Calculated properties

transition-state theory on optB88-vdW//r2SCAN+rVV10 (no better than guessing on published processes) gives the initial uptake of MoO2Br2 with no inhibitor on bare Co(0001) versus amorphous SiO2 with 4.1 OH per nm² (precursor at 10 Pa) (remark: r2SCAN+rVV10 missed its lab check on sticking probabilities; first steps on ideal surfaces, not a film's selectivity; one patch of a glass that a learned potential made; the limits are for a further step that takes 1 s or no time; the slab has a lower form; this approach missed its lab check on selectivity; uptake on Co(0001) may be too high) a lower limit of log10 of the uptake-rate ratio Co(0001)/SiO2 at 250 °C of 2.3, a lower limit of log10 of the uptake-rate ratio Co(0001)/SiO2 at 400 °C of 2.9, a lower limit of log10 of the uptake-rate ratio Co(0001)/SiO2 at 550 °C of 2.6, an orders of magnitude by which uptake on Co(0001) is faster than on SiO2 at 250 °C, upper limit of 5.2, an orders of magnitude by which uptake on Co(0001) is faster than on SiO2 at 400 °C, upper limit of 5.1 and an orders of magnitude by which uptake on Co(0001) is faster than on SiO2 at 550 °C, upper limit of 4.4.